[HSE06 hybrid DFT] cubic RuRhZnSn (F-43m): N(E) within ~0.2 eV of EF = 0.228 states/eV per atom, Fermi-surface average of vF = 9.864 10⁵ m/s, ν_VRH = 0.285, longitudinal wave speed cL in a polycrystal = 5.565 km s⁻¹, polycrystalline transverse sound velocity = 3.052 km s⁻¹, θD^el = 412.7 K